DFT results

- Ga2Cu3Ag3 [Pmmm]: GGA-PBEsol bulk elastic modulus 127 GPa
- MnZnSc4Se8 [F-43m]: PET-OMat-S (machine-learned potential) bulk elastic modulus 60 GPa
- Ag4SrGe3 [P4/mmm], at the lattice parameters of SrZn4Ge3: GGA-PBEsol bulk elastic modulus 108 GPa
- Al2Co [I4/mmm]: r2SCAN meta-GGA bulk elastic modulus 158 GPa